- 3C-SiC, silicon-site manganese (Mn_Si), charge state +1, 2 unpaired electrons, free-carrier scattering neglected, defect concentration 1 × 10²⁰ cm⁻³: r2SCAN + T-matrix and Boltzmann transport (remark: this method missed its lab check on dopants that give free carriers; the defect's scattering is probably a little low; leaves out scattering by the defect's spin or reorientation; may not be converged in the phonon mesh) lattice thermal conductivity at 200 K 436 W/(m K), lattice thermal conductivity at 400 K 210 W/(m K), lattice thermal conductivity at 600 K 144 W/(m K)